{"formula": "tetragonal Ba2ZrSi2O8", "sg": "P4bm", "case": "under biaxial strain of -3% in the (001) plane", "xc": "PBE", "out-of-plane strain normal to (001) [%]": 3.328}
{"formula": "V3Fe3Co2", "sg": "P-4m2", "case": "-0.5% biaxial strain in the (001) plane", "xc": "PBEsol", "out-of-plane strain normal to (001) [%]": 0.523}